| Crystal | Symmetry | System | Method | Result |
|---|---|---|---|---|
| BaZn2Si2(100) slab | #139 | 8.9 Å film | DFT (r2SCAN) | specific surface energy 0.84 J/m2 |
| Ca2SCl2 | #166 | - | DD-RSH-CAM | calculated maximum gap around the Fermi energy 6.177 eV; calculated HOMO-LUMO energy gap ΔE_HL 6.177 eV |